Calculated properties

Calculations on (dimethylamino)trimethylsilane adsorbed on aminated m-HfO2(001) with 3.8 bridging NH2/nm² and 3.8 bridging OH/nm² (1.06 nm² supercell) with transition-state theory on r2SCAN+rVV10 (remark: not checked against measurements; the slab has a lower form) yield a Arrhenius activation energy of molecular desorption (250 °C) of 0.61 eV, a log10 of the prefactor of molecular desorption in s⁻¹ (250 °C) of 17.4, a log10 of the rate constant of molecular desorption in s⁻¹ (150 °C) of 10.1, a log10 of the rate constant of molecular desorption in s⁻¹ (250 °C) of 11.5, a log10 of the rate constant of molecular desorption in s⁻¹ (350 °C) of 12.5 and a log10 of the rate constant of molecular desorption in s⁻¹ (450 °C) of 13.1.

With transition-state theory on optB88-vdW//r2SCAN+rVV10, we obtain for MoO2Cl2 adsorbed on TiN(111) slab with NH groups filling all the positions that would continue the N sublattice (0.93 nm² supercell) (remark: not checked against measurements; crowded by its periodic images; the adsorbed molecule is an ion) a Arrhenius activation energy of molecular desorption (250 °C) of 0.97 eV, a log10 of the rate constant of molecular desorption in s⁻¹ (150 °C) of 4.4, a log10 of the rate constant of molecular desorption in s⁻¹ (250 °C) of 6.7, a log10 of the rate constant of molecular desorption in s⁻¹ (350 °C) of 8.2 and a log10 of the rate constant of molecular desorption in s⁻¹ (450 °C) of 9.2.

With transition-state theory on r2SCAN+rVV10, we obtain for MoCl5 adsorbed on a full inhibitor layer of pivalic acid (bound by tBuCOOH + OH* → C5H9O2* + H2O; 2.8 per nm²), less one molecule per cell, on a-SiO2 (4.1 OH/nm²) (1.45 nm² supercell) (remark: not checked against measurements; one patch of a glass that a learned potential made; the slab has a lower form; with estimated vibrations) a Arrhenius activation energy of molecular desorption (400 °C) of 1.03 eV, a log10 of the prefactor of molecular desorption in s⁻¹ (400 °C) of 17.5, a log10 of the rate constant of molecular desorption in s⁻¹ (250 °C) of 7.6, a log10 of the rate constant of molecular desorption in s⁻¹ (400 °C) of 9.8 and a log10 of the rate constant of molecular desorption in s⁻¹ (550 °C) of 11.2.

Calculations on bis(acetylacetonato)dioxomolybdenum adsorbed on a full inhibitor layer of aniline (bound by aniline → C6H6N* + ½ H2; 2.0 per nm²), less one molecule per cell, on W(110) (clean surface) (1.48 nm² supercell) with transition-state theory on r2SCAN+rVV10 (remark: not checked against measurements; with estimated vibrations) yield a Arrhenius activation energy of molecular desorption (250 °C) of 6.11 eV, a log10 of the prefactor of molecular desorption in s⁻¹ (250 °C) of 22.9, a log10 of the rate constant of molecular desorption in s⁻¹ (150 °C) of -49.9, a log10 of the rate constant of molecular desorption in s⁻¹ (250 °C) of -36.0 and a log10 of the rate constant of molecular desorption in s⁻¹ (350 °C) of -26.5.

With transition-state theory on optB88-vdW//r2SCAN+rVV10, we obtain for ethanol adsorbed on Mo native oxide, modeled as a-MoO3 with 4.1 OH/nm² (1.46 nm² supercell) (remark: not checked against measurements; one patch of a glass that a learned potential made) a Arrhenius activation energy of molecular desorption (250 °C) of 1.09 eV, a log10 of the rate constant of molecular desorption in s⁻¹ (150 °C) of 4.0, a log10 of the rate constant of molecular desorption in s⁻¹ (250 °C) of 6.5, a log10 of the rate constant of molecular desorption in s⁻¹ (350 °C) of 8.2 and a log10 of the rate constant of molecular desorption in s⁻¹ (450 °C) of 9.4.

With transition-state theory on HSE06-D3(BJ)//r2SCAN+rVV10, we obtain for MoCl5 adsorbed on a full inhibitor layer of benzotriazole (bound by benzotriazole + NH2* → C6H4N3* + NH3; 3.4 per nm²) on amorphous Si3N4 film surface with NH2 and NH site densities of 4.3 and 4.3 nm⁻², respectively (1.16 nm² supercell) (remark: not checked against measurements; one patch of a glass that a learned potential made; the slab has a lower form; with estimated vibrations) a Arrhenius activation energy of molecular desorption (400 °C) of 0.69 eV, a log10 of the rate constant of molecular desorption in s⁻¹ (250 °C) of 9.9, a log10 of the rate constant of molecular desorption in s⁻¹ (400 °C) of 11.4 and a log10 of the rate constant of molecular desorption in s⁻¹ (550 °C) of 12.3.

Calculations on dicarbonyl(methylcyclopentadienyl)(nitrosyl)molybdenum adsorbed on a full inhibitor layer of (dimethylamino)trimethylsilane (bound by SiMe3(NMe2) + H* → SiC3H9* + C2H7N; 2.7 per nm²), less one molecule per cell, on a-Al2O3 (7.2 OH/nm²) (1.11 nm² supercell) with transition-state theory on HSE06-D3(BJ)//r2SCAN+rVV10 (remark: not checked against measurements; one patch of a glass that a learned potential made; the slab has a lower form; with estimated vibrations) yield a Arrhenius activation energy of molecular desorption (250 °C) of 0.87 eV, a log10 of the rate constant of molecular desorption in s⁻¹ (150 °C) of 9.2, a log10 of the rate constant of molecular desorption in s⁻¹ (250 °C) of 11.2 and a log10 of the rate constant of molecular desorption in s⁻¹ (350 °C) of 12.6.

Calculations on MoF6 adsorbed on a-Ta2O5 (4.7 OH/nm²) (1.27 nm² supercell) with transition-state theory on optB88-vdW//r2SCAN+rVV10 (remark: not checked against measurements; includes a surface proton's move; one patch of a glass that a learned potential made; the slab has a lower form) yield a Arrhenius activation energy of molecular desorption (250 °C) of 1.39 eV, a log10 of the rate constant of molecular desorption in s⁻¹ (150 °C) of 1.4, a log10 of the rate constant of molecular desorption in s⁻¹ (250 °C) of 4.6, a log10 of the rate constant of molecular desorption in s⁻¹ (350 °C) of 6.7 and a log10 of the rate constant of molecular desorption in s⁻¹ (450 °C) of 8.2.

With transition-state theory on optB88-vdW//r2SCAN+rVV10, we obtain for HfCl4 adsorbed on a full inhibitor layer of butylphosphonic acid (bound by BuPO3H2 → PC4H10O3* + H*; 3.8 per nm²) on bare C54-TiSi2(001) (1.57 nm² cell) (remark: not checked against measurements; the slab has a lower form; with estimated vibrations) a Arrhenius activation energy of molecular desorption (250 °C) of 1.29 eV, a log10 of the rate constant of molecular desorption in s⁻¹ (150 °C) of 2.2, a log10 of the rate constant of molecular desorption in s⁻¹ (250 °C) of 5.2 and a log10 of the rate constant of molecular desorption in s⁻¹ (350 °C) of 7.2.

Calculations on MoCl5 adsorbed on a full inhibitor layer of ethanol (bound by EtOH → C2H5O* + ½ H2; 4.7 per nm²) on Cu(111) (clean surface) (1.48 nm² supercell) with transition-state theory on optB88-vdW//r2SCAN+rVV10 (remark: not checked against measurements; the inhibitors move aside, over an unknown barrier; with estimated vibrations) yield a Arrhenius activation energy of molecular desorption (400 °C) of 2.21 eV, a log10 of the rate constant of molecular desorption in s⁻¹ (250 °C) of -3.6, a log10 of the rate constant of molecular desorption in s⁻¹ (400 °C) of 1.1 and a log10 of the rate constant of molecular desorption in s⁻¹ (550 °C) of 4.1.

With transition-state theory on optB88-vdW//r2SCAN+rVV10, we obtain for pentakis(dimethylamido)tantalum adsorbed on a full inhibitor layer of acetylacetone (enol) (bound by Hacac → C5H7O2* + ½ H2; 2.5 per nm²) on Ru(0001) (clean surface) (1.57 nm² supercell) (remark: not checked against measurements; with estimated vibrations) a Arrhenius activation energy of molecular desorption (250 °C) of 1.19 eV, a log10 of the rate constant of molecular desorption in s⁻¹ (150 °C) of 5.5, a log10 of the rate constant of molecular desorption in s⁻¹ (250 °C) of 8.2 and a log10 of the rate constant of molecular desorption in s⁻¹ (350 °C) of 10.0.

With transition-state theory on optB88-vdW//r2SCAN+rVV10, we obtain for Mo(CO)6 adsorbed on a full inhibitor layer of 1,2,4-triazole (bound by triazole → C2H3N3*; 2.6 per nm²) on bare Mo(110) (1.54 nm² cell) (remark: not checked against measurements; with estimated vibrations) a Arrhenius activation energy of molecular desorption (250 °C) of 0.57 eV, a log10 of the rate constant of molecular desorption in s⁻¹ (150 °C) of 9.6, a log10 of the rate constant of molecular desorption in s⁻¹ (250 °C) of 10.9 and a log10 of the rate constant of molecular desorption in s⁻¹ (350 °C) of 11.8.

With transition-state theory on optB88-vdW//r2SCAN+rVV10, we obtain for MoCl5 adsorbed on a full inhibitor layer of acetylacetone (enol) (bound by Hacac + OH* → C5H7O2* + H2O; 2.0 per nm²), less one molecule per cell, on amorphous TiO2 with 4.1 OH per nm² (1.46 nm² cell) (remark: not checked against measurements; one patch of a glass that a learned potential made; with estimated vibrations) a Arrhenius activation energy of molecular desorption (400 °C) of 1.20 eV, a log10 of the rate constant of molecular desorption in s⁻¹ (250 °C) of 5.7, a log10 of the rate constant of molecular desorption in s⁻¹ (400 °C) of 8.2 and a log10 of the rate constant of molecular desorption in s⁻¹ (550 °C) of 9.9.

Calculations on MoCl5 adsorbed on a full inhibitor layer of aniline (bound by aniline + OH* → C6H6N* + H2O; 4.2 per nm²) on Cu2O(100) with bridging OH at an areal density of 5.6/nm², standing in for copper's native oxide (1.43 nm² supercell) with transition-state theory on optB88-vdW//r2SCAN+rVV10 (remark: not checked against measurements; the adsorbed precursor is ionized, so this holds only at about one per cell; with estimated vibrations) yield a Arrhenius activation energy of molecular desorption (400 °C) of 0.84 eV, a log10 of the rate constant of molecular desorption in s⁻¹ (250 °C) of 8.4, a log10 of the rate constant of molecular desorption in s⁻¹ (400 °C) of 10.2 and a log10 of the rate constant of molecular desorption in s⁻¹ (550 °C) of 11.4.